{"formula": "In-Ga-O in the amorphous phase (In:Ga at. ratio 1:5)", "case": "random O atom, pristine", "xc": "r2SCAN with half a core hole", "remark": "such values missed their lab check; a learned potential made the glass", "mean O K-edge absorption onset over 64 sites (cross-section threshold 0.25 Mb, 1 eV broadening, calibrated to the measured ZnO peak) [eV]": 532.69, "onset energy E_onset of the O K absorption edge at 0.25 Mb (smallest of 64 site values, 1 eV broadening, calibrated against the measured ZnO peak) [eV]": 530.89, "photon energy at which the O K-edge absorption cross-section rises to 0.25 Mb (highest of 64 sites, 1 eV broadening, calibrated on the experimental ZnO peak) [eV]": 533.47, "SD (1σ) of the O K-edge XANES onset energy over 64 sites [eV]": 0.52, "37-site average of the K-shell photoabsorption threshold Eth of O in 3-fold Ga coordination (0.25 Mb crossing, 1 eV smearing, calibrated to the experimental ZnO peak position) [eV]": 532.93, "⟨E_onset⟩ of O K-edge XAS over the 21 sites bound to 1 In and 2 Ga (σ = 0.25 Mb, 1 eV smearing, energy scale set by the measured ZnO peak) [eV]": 532.40}
{"formula": "Ga-Zn-O in the amorphous phase (Ga:Zn at. ratio 1:1)", "case": "mean spectrum of 64 random O atoms, defects: none, broadening: 1 eV, energy calibration: ZnO peak (expt.)", "xc": "LAK with a full core hole on r2SCAN geometries", "remark": "such values missed their lab check; a learned potential made the glass", "oxygen K-edge XAS onset (0.25 Mb cross-section threshold) [eV]": 532.33, "centroid energy of the O K-edge absorption spectrum between 528 and 548 eV [eV]": 538.66, "position of the only O K-edge absorption peak [eV]": 534.8}
{"formula": "In-Ga-Zn oxide (amorphous, 3:1:1 metal atomic ratio)", "case": "O atom (of a hydroxyl; neighbours Ga at 1.99 Å (which has 6 O), In at 2.21 Å (5 O), In at 2.51 Å (6 O); H at 0.982 Å; 0.98 Å from the defect) at interstitial H (charge +1; as a hydroxyl; nearest metals Ga at 2.4 Å, In at 2.6 Å, In at 2.7 Å, Zn at 2.8 Å and In at 3.0 Å), convolved with a 1 eV broadening function, energies calibrated on the observed peak of ZnO", "xc": "r2SCAN with a full core hole", "remark": "such values missed their lab check; a learned potential made the glass", "oxygen K-edge XAS onset (0.25 Mb cross-section threshold) [eV]": 533.30, "centroid energy of the O K-edge absorption spectrum between 528 and 548 eV [eV]": 539.46, "energy of the 1st of 2 peaks in the oxygen K-edge X-ray absorption spectrum [eV]": 536.6, "O K-edge XAS peak position (peak 2 of 2) [eV]": 539.7}
{"formula": "amorphous In-Ga oxide (In:Ga = 2:1)", "case": "O atom (neighbours In at 2.04 Å (which has 6 O), In at 2.09 Å (6 O), In at 2.18 Å (5 O)), defect-free, quenched sample 6, rearranged to a lower form, 1 eV broadening, energy scale calibrated to ZnO's measured peak", "xc": "r2SCAN with a full core hole", "remark": "such values missed their lab check; a learned potential made the glass", "oxygen K-edge XAS onset (0.25 Mb cross-section threshold) [eV]": 531.40, "centroid energy of the O K-edge absorption spectrum between 528 and 548 eV [eV]": 538.40, "energy of the 1st of 2 peaks in the oxygen K-edge X-ray absorption spectrum [eV]": 533.2, "O K-edge XAS peak position (peak 2 of 2) [eV]": 540.3}
{"formula": "amorphous InGaZnO4 (cooled at 3 K/ps)", "case": "O atom (neighbours Zn at 1.97 Å (which has 4 O), Zn at 2.13 Å (5 O), In at 2.18 Å (6 O), In at 2.21 Å (5 O)), defect-free, quenched sample 8, 1 eV broadening, energy scale calibrated to ZnO's measured peak", "xc": "r2SCAN with a full core hole", "remark": "such values missed their lab check; a learned potential made the glass", "oxygen K-edge XAS onset (0.25 Mb cross-section threshold) [eV]": 531.89, "centroid energy of the O K-edge absorption spectrum between 528 and 548 eV [eV]": 538.35, "energy of the 1st of 3 peaks in the oxygen K-edge X-ray absorption spectrum [eV]": 533.3, "O K-edge XAS peak position (peak 2 of 3) [eV]": 539.9, "energy of the 3rd of 3 absorption maxima at the oxygen K edge [eV]": 545.2}
{"formula": "amorphous In-Ga-Zn oxide (In:Ga:Zn = 2:1:1)", "case": "O atom (of a hydroxyl; neighbours Zn at 2.00 Å (which has 5 O), In at 2.18 Å (6 O), In at 2.25 Å (6 O); H at 1.007 Å; 1.01 Å from the defect) at interstitial H (charge +1; as a hydroxyl; nearest metals Ga at 2.4 Å, In at 2.5 Å, Zn at 2.6 Å, In at 2.6 Å and Zn at 3.0 Å), 1 eV broadening, energy scale calibrated to ZnO's measured peak", "xc": "r2SCAN with half a core hole", "remark": "such values missed their lab check; a learned potential made the glass", "oxygen K-edge XAS onset (0.25 Mb cross-section threshold) [eV]": 533.45, "centroid energy of the O K-edge absorption spectrum between 528 and 548 eV [eV]": 540.23, "energy of the 1st of 2 peaks in the oxygen K-edge X-ray absorption spectrum [eV]": 540.8, "O K-edge XAS peak position (peak 2 of 2) [eV]": 547.3}
{"formula": "In-Ga-Zn oxide (amorphous, 1:4:1 metal atomic ratio)", "case": "O atom (neighbours Ga at 1.83 Å (which has 4 O), Ga at 1.97 Å (5 O), In at 2.16 Å (5 O); 3.82 Å from the defect) at an O vacancy (charge 0; the missing O was bonded to 1 Ga and 2 Zn; nearest metals Zn at 1.5 Å, Ga at 1.7 Å, Zn at 1.9 Å, Ga at 3.2 Å and In at 3.6 Å), convolved with a 1 eV broadening function, energies calibrated on the observed peak of ZnO", "xc": "LAK with a full core hole on r2SCAN geometries", "remark": "such values missed their lab check; a learned potential made the glass; includes a lasting rearrangement of the glass", "oxygen K-edge XAS onset (0.25 Mb cross-section threshold) [eV]": 532.18, "centroid energy of the O K-edge absorption spectrum between 528 and 548 eV [eV]": 538.57, "energy of the 1st of 2 peaks in the oxygen K-edge X-ray absorption spectrum [eV]": 534.7, "O K-edge XAS peak position (peak 2 of 2) [eV]": 538.9}
{"formula": "In-Zn-O in the amorphous phase (In:Zn at. ratio 1:2)", "case": "O atom (neighbours Zn at 1.83 Å (which has 4 O), Zn at 1.89 Å (4 O), Zn at 1.95 Å (4 O), Zn at 2.13 Å (5 O)), quenched sample no. 6, free of defects, convolved with a 1 eV broadening function, energies calibrated on the observed peak of ZnO", "xc": "r2SCAN with half a core hole", "remark": "such values missed their lab check; a learned potential made the glass", "oxygen K-edge XAS onset (0.25 Mb cross-section threshold) [eV]": 532.25, "centroid energy of the O K-edge absorption spectrum between 528 and 548 eV [eV]": 539.09, "energy of the 1st of 4 peaks in the oxygen K-edge X-ray absorption spectrum [eV]": 534.8, "O K-edge XAS peak position (peak 2 of 4) [eV]": 537.0, "energy of the 3rd of 4 absorption maxima at the oxygen K edge [eV]": 542.3, "O K-edge XAS peak position (4th of 4 peaks) [eV]": 545.0}
{"formula": "amorphous In-Ga-Zn oxide (In:Ga:Zn = 3:2:1)", "case": "O atom (neighbours In at 2.07 Å (which has 5 O), In at 2.10 Å (4 O), In at 2.13 Å (5 O)), defect-free, quenched sample 2, 1 eV broadening, energy scale calibrated to ZnO's measured peak", "xc": "r2SCAN with half a core hole", "remark": "such values missed their lab check; a learned potential made the glass", "oxygen K-edge XAS onset (0.25 Mb cross-section threshold) [eV]": 531.44, "centroid energy of the O K-edge absorption spectrum between 528 and 548 eV [eV]": 538.29, "energy of the 1st of 2 peaks in the oxygen K-edge X-ray absorption spectrum [eV]": 533.0, "O K-edge XAS peak position (peak 2 of 2) [eV]": 537.4}
{"formula": "In-Ga-Zn oxide (amorphous, 2:2:1 metal atomic ratio)", "case": "O atom (neighbours Ga at 1.85 Å (which has 4 O), Ga at 1.96 Å (5 O), In at 2.09 Å (6 O)), quenched sample no. 6, free of defects, convolved with a 1 eV broadening function, energies calibrated on the observed peak of ZnO", "xc": "LAK with a full core hole on r2SCAN geometries", "remark": "such values missed their lab check; a learned potential made the glass", "oxygen K-edge XAS onset (0.25 Mb cross-section threshold) [eV]": 532.39, "centroid energy of the O K-edge absorption spectrum between 528 and 548 eV [eV]": 538.81, "energy of the 1st of 4 peaks in the oxygen K-edge X-ray absorption spectrum [eV]": 534.0, "O K-edge XAS peak position (peak 2 of 4) [eV]": 538.6, "energy of the 3rd of 4 absorption maxima at the oxygen K edge [eV]": 540.7, "O K-edge XAS peak position (4th of 4 peaks) [eV]": 544.3}
{"formula": "Ga-Zn-O in the amorphous phase (Ga:Zn at. ratio 5:1)", "case": "O atom (neighbours Ga at 1.83 Å (which has 4 O), Ga at 1.87 Å (4 O), Ga at 1.89 Å (5 O)), quenched sample no. 8, free of defects, convolved with a 1 eV broadening function, energies calibrated on the observed peak of ZnO", "xc": "LAK with a full core hole on r2SCAN geometries", "remark": "such values missed their lab check; a learned potential made the glass", "oxygen K-edge XAS onset (0.25 Mb cross-section threshold) [eV]": 533.50, "centroid energy of the O K-edge absorption spectrum between 528 and 548 eV [eV]": 538.84, "energy of the 1st of 2 peaks in the oxygen K-edge X-ray absorption spectrum [eV]": 535.6, "O K-edge XAS peak position (peak 2 of 2) [eV]": 546.0}
{"formula": "In-Ga-Zn oxide (amorphous, 2:1:2 metal atomic ratio)", "case": "O atom (neighbours Zn at 1.94 Å (which has 4 O), Zn at 1.95 Å (5 O), Zn at 1.96 Å (4 O), Zn at 2.02 Å (4 O)), quenched sample no. 5, free of defects, convolved with a 1 eV broadening function, energies calibrated on the observed peak of ZnO", "xc": "r2SCAN with a full core hole", "remark": "such values missed their lab check; a learned potential made the glass", "oxygen K-edge XAS onset (0.25 Mb cross-section threshold) [eV]": 532.56, "centroid energy of the O K-edge absorption spectrum between 528 and 548 eV [eV]": 538.71, "energy of the 1st of 2 peaks in the oxygen K-edge X-ray absorption spectrum [eV]": 535.8, "O K-edge XAS peak position (peak 2 of 2) [eV]": 542.6}
{"formula": "In-Ga-Zn oxide (amorphous, 3:1:2 metal atomic ratio)", "case": "O atom (neighbours Ga at 1.86 Å (which has 4 O), Zn at 1.86 Å (4 O), In at 2.18 Å (6 O)), quenched sample no. 6, free of defects, convolved with a 1 eV broadening function, energies calibrated on the observed peak of ZnO", "xc": "LAK with a full core hole on r2SCAN geometries", "remark": "such values missed their lab check; a learned potential made the glass", "oxygen K-edge XAS onset (0.25 Mb cross-section threshold) [eV]": 532.05, "centroid energy of the O K-edge absorption spectrum between 528 and 548 eV [eV]": 538.54, "energy of the 1st of 2 peaks in the oxygen K-edge X-ray absorption spectrum [eV]": 534.2, "O K-edge XAS peak position (peak 2 of 2) [eV]": 537.7}
{"formula": "amorphous Ga-Zn oxide (Ga:Zn = 1:2)", "case": "O atom (neighbours Ga at 1.86 Å (which has 4 O), Zn at 1.97 Å (4 O), Zn at 2.01 Å (4 O), Zn at 2.34 Å (4 O); 1.54 Å from the defect) at an O vacancy (charge +2; the missing O was bonded to 2 Ga and 2 Zn; nearest metals Zn at 1.6 Å, Zn at 2.1 Å, Ga at 2.4 Å, Ga at 2.9 Å and Zn at 3.1 Å), 1 eV broadening, energy scale calibrated to ZnO's measured peak", "xc": "r2SCAN with a full core hole", "remark": "such values missed their lab check; a learned potential made the glass; includes a lasting rearrangement of the glass", "oxygen K-edge XAS onset (0.25 Mb cross-section threshold) [eV]": 532.40, "centroid energy of the O K-edge absorption spectrum between 528 and 548 eV [eV]": 538.46, "energy of the 1st of 3 peaks in the oxygen K-edge X-ray absorption spectrum [eV]": 534.0, "O K-edge XAS peak position (peak 2 of 3) [eV]": 537.5, "energy of the 3rd of 3 absorption maxima at the oxygen K edge [eV]": 542.3}
{"formula": "In-Ga-Zn oxide (amorphous, 1:1:2 metal atomic ratio)", "case": "O atom (of those within 4 Å) whose 1s level changes most at an O vacancy (charge +2)", "xc": "LAK with a full core hole on r2SCAN geometries", "remark": "such values missed their lab check; a learned potential made the glass; some sites aren't minima in HSE06; most sites include a lasting rearrangement of the glass", "mean O K-edge absorption onset over 35 sites (cross-section threshold 0.25 Mb, 1 eV broadening, calibrated to the measured ZnO peak) [eV]": 531.69, "onset energy E_onset of the O K absorption edge at 0.25 Mb (smallest of 35 site values, 1 eV broadening, calibrated against the measured ZnO peak) [eV]": 530.37, "photon energy at which the O K-edge absorption cross-section rises to 0.25 Mb (highest of 35 sites, 1 eV broadening, calibrated on the experimental ZnO peak) [eV]": 532.70, "SD (1σ) of the O K-edge XANES onset energy over 35 sites [eV]": 0.54, "⟨E_onset⟩ of O K-edge XAS over the 3 sites bound to 1 Ga and 2 Zn (σ = 0.25 Mb, 1 eV smearing, energy scale set by the measured ZnO peak) [eV]": 531.61, "⟨E_onset⟩ of O K-edge XAS over the 5 sites bound to 1 Ga and 3 Zn (σ = 0.25 Mb, 1 eV smearing, energy scale set by the measured ZnO peak) [eV]": 532.28}
{"formula": "amorphous In-Zn oxide (In:Zn = 1:1)", "case": "O atom (neighbours In at 2.04 Å (which has 5 O), In at 2.12 Å (5 O), In at 2.27 Å (6 O); 3.03 Å from the defect) at an O vacancy (charge +2; the missing O was bonded to 4 In; nearest metals In at 2.6 Å, In at 2.7 Å, In at 2.7 Å, In at 2.8 Å and Zn at 3.4 Å), 1 eV broadening, energy scale calibrated to ZnO's measured peak", "xc": "r2SCAN with half a core hole", "remark": "such values missed their lab check; a learned potential made the glass; includes a lasting rearrangement of the glass", "oxygen K-edge XAS onset (0.25 Mb cross-section threshold) [eV]": 530.83, "centroid energy of the O K-edge absorption spectrum between 528 and 548 eV [eV]": 538.19, "energy of the 1st of 3 peaks in the oxygen K-edge X-ray absorption spectrum [eV]": 533.0, "O K-edge XAS peak position (peak 2 of 3) [eV]": 535.1, "energy of the 3rd of 3 absorption maxima at the oxygen K edge [eV]": 538.7}
{"formula": "Ga-Zn-O in the amorphous phase (Ga:Zn at. ratio 2:1)", "case": "O atom (neighbours Ga at 1.87 Å (which has 4 O), Ga at 1.89 Å (4 O), Ga at 2.15 Å (5 O)), quenched sample no. 5, free of defects, convolved with a 1 eV broadening function, energies calibrated on the observed peak of ZnO", "xc": "r2SCAN with half a core hole", "remark": "such values missed their lab check; a learned potential made the glass", "oxygen K-edge XAS onset (0.25 Mb cross-section threshold) [eV]": 532.72, "centroid energy of the O K-edge absorption spectrum between 528 and 548 eV [eV]": 538.91, "energy of the 1st of 3 peaks in the oxygen K-edge X-ray absorption spectrum [eV]": 534.6, "O K-edge XAS peak position (peak 2 of 3) [eV]": 537.9, "energy of the 3rd of 3 absorption maxima at the oxygen K edge [eV]": 540.7}
{"formula": "In-Zn-O in the amorphous phase (In:Zn at. ratio 1:3)", "case": "O atom (neighbours Zn at 1.92 Å (which has 4 O), Zn at 1.94 Å (4 O), Zn at 1.95 Å (4 O), Zn at 2.19 Å (4 O)), quenched sample no. 6, free of defects, convolved with a 1 eV broadening function, energies calibrated on the observed peak of ZnO", "xc": "r2SCAN with half a core hole", "remark": "such values missed their lab check; a learned potential made the glass", "oxygen K-edge XAS onset (0.25 Mb cross-section threshold) [eV]": 531.69, "centroid energy of the O K-edge absorption spectrum between 528 and 548 eV [eV]": 538.87, "energy of the 1st of 3 peaks in the oxygen K-edge X-ray absorption spectrum [eV]": 537.0, "O K-edge XAS peak position (peak 2 of 3) [eV]": 539.3, "energy of the 3rd of 3 absorption maxima at the oxygen K edge [eV]": 543.5}
{"formula": "In-Ga-Zn oxide (amorphous, 1:3:6 metal atomic ratio)", "case": "O atom (neighbours Zn at 1.85 Å (which has 3 O), Ga at 1.96 Å (5 O), Zn at 1.98 Å (4 O), Zn at 2.10 Å (4 O); 3.27 Å from the defect) at an O vacancy (charge 0; the missing O was bonded to 4 Zn; nearest metals Zn at 1.6 Å, Zn at 1.8 Å, Zn at 1.9 Å, Zn at 2.6 Å and Ga at 3.5 Å), convolved with a 1 eV broadening function, energies calibrated on the observed peak of ZnO", "xc": "r2SCAN with half a core hole", "remark": "such values missed their lab check; a learned potential made the glass", "oxygen K-edge XAS onset (0.25 Mb cross-section threshold) [eV]": 531.87, "centroid energy of the O K-edge absorption spectrum between 528 and 548 eV [eV]": 539.53, "energy of the 1st of 3 peaks in the oxygen K-edge X-ray absorption spectrum [eV]": 535.2, "O K-edge XAS peak position (peak 2 of 3) [eV]": 540.4, "energy of the 3rd of 3 absorption maxima at the oxygen K edge [eV]": 544.7}
{"formula": "In-Ga-Zn oxide (amorphous, 10:1:1 metal atomic ratio)", "case": "O atom (neighbours In at 2.16 Å (which has 6 O), In at 2.16 Å (6 O), In at 2.18 Å (6 O), In at 2.19 Å (5 O); 3.65 Å from the defect) at an O vacancy (charge +2; the missing O was bonded to 2 In and 1 Ga; nearest metals Ga at 2.1 Å, In at 2.4 Å, In at 2.4 Å, Zn at 2.9 Å and In at 3.5 Å), convolved with a 1 eV broadening function, energies calibrated on the observed peak of ZnO", "xc": "r2SCAN with half a core hole", "remark": "such values missed their lab check; a learned potential made the glass", "oxygen K-edge XAS onset (0.25 Mb cross-section threshold) [eV]": 531.55, "centroid energy of the O K-edge absorption spectrum between 528 and 548 eV [eV]": 538.46, "energy of the 1st of 2 peaks in the oxygen K-edge X-ray absorption spectrum [eV]": 533.4, "O K-edge XAS peak position (peak 2 of 2) [eV]": 537.0}
{"formula": "In-Ga-Zn oxide (amorphous, 1:2:1 metal atomic ratio)", "case": "O atom (of those within 4 Å) whose 1s level changes most at an O vacancy (charge 0)", "xc": "r2SCAN with half a core hole", "remark": "such values missed their lab check; a learned potential made the glass; some sites include a lasting rearrangement of the glass", "mean O K-edge absorption onset over 32 sites (cross-section threshold 0.25 Mb, 1 eV broadening, calibrated to the measured ZnO peak) [eV]": 531.90, "onset energy E_onset of the O K absorption edge at 0.25 Mb (smallest of 32 site values, 1 eV broadening, calibrated against the measured ZnO peak) [eV]": 530.49, "photon energy at which the O K-edge absorption cross-section rises to 0.25 Mb (highest of 32 sites, 1 eV broadening, calibrated on the experimental ZnO peak) [eV]": 532.95, "SD (1σ) of the O K-edge XANES onset energy over 32 sites [eV]": 0.59, "⟨E_onset⟩ of O K-edge XAS over the 7 sites bound to 2 Ga and 1 Zn (σ = 0.25 Mb, 1 eV smearing, energy scale set by the measured ZnO peak) [eV]": 532.40, "⟨E_onset⟩ of O K-edge XAS over the 3 sites bound to 2 In and 1 Ga (σ = 0.25 Mb, 1 eV smearing, energy scale set by the measured ZnO peak) [eV]": 531.18}
{"formula": "am-Ga2O3", "case": "O atom (neighbours Ga at 1.85 Å (which has 4 O), Ga at 1.86 Å (4 O), Ga at 1.92 Å (5 O)), quenched sample no. 5, free of defects, convolved with a 1 eV broadening function, energies calibrated on the observed peak of ZnO", "xc": "r2SCAN with a full core hole", "remark": "such values missed their lab check; a learned potential made the glass", "oxygen K-edge XAS onset (0.25 Mb cross-section threshold) [eV]": 533.15, "centroid energy of the O K-edge absorption spectrum between 528 and 548 eV [eV]": 538.76, "energy of the 1st of 2 peaks in the oxygen K-edge X-ray absorption spectrum [eV]": 534.7, "O K-edge XAS peak position (peak 2 of 2) [eV]": 538.4}
{"formula": "In-Ga-Zn oxide (amorphous, 2:3:1 metal atomic ratio)", "case": "O atom (neighbours Zn at 1.92 Å (which has 4 O), Ga at 1.92 Å (4 O), Ga at 1.97 Å (5 O), In at 2.28 Å (6 O)), quenched sample no. 6, free of defects, convolved with a 1 eV broadening function, energies calibrated on the observed peak of ZnO", "xc": "r2SCAN with a full core hole", "remark": "such values missed their lab check; a learned potential made the glass", "oxygen K-edge XAS onset (0.25 Mb cross-section threshold) [eV]": 533.07, "centroid energy of the O K-edge absorption spectrum between 528 and 548 eV [eV]": 538.77, "energy of the 1st of 2 peaks in the oxygen K-edge X-ray absorption spectrum [eV]": 534.9, "O K-edge XAS peak position (peak 2 of 2) [eV]": 539.7}
{"formula": "Ga-Zn-O in the amorphous phase (Ga:Zn at. ratio 1:5)", "case": "O atom (neighbours Ga at 1.88 Å (which has 4 O), Zn at 1.94 Å (4 O), Zn at 2.05 Å (4 O), Zn at 2.27 Å (4 O); 2.79 Å from the defect) at an O vacancy (charge +2; the missing O was bonded to 4 Zn; nearest metals Zn at 2.1 Å, Zn at 2.6 Å, Zn at 2.7 Å, Zn at 2.8 Å and Zn at 3.4 Å), convolved with a 1 eV broadening function, energies calibrated on the observed peak of ZnO", "xc": "r2SCAN with a full core hole", "remark": "such values missed their lab check; a learned potential made the glass", "oxygen K-edge XAS onset (0.25 Mb cross-section threshold) [eV]": 531.81, "centroid energy of the O K-edge absorption spectrum between 528 and 548 eV [eV]": 538.67, "energy of the 1st of 4 peaks in the oxygen K-edge X-ray absorption spectrum [eV]": 534.8, "O K-edge XAS peak position (peak 2 of 4) [eV]": 536.5, "energy of the 3rd of 4 absorption maxima at the oxygen K edge [eV]": 538.1, "O K-edge XAS peak position (4th of 4 peaks) [eV]": 541.5}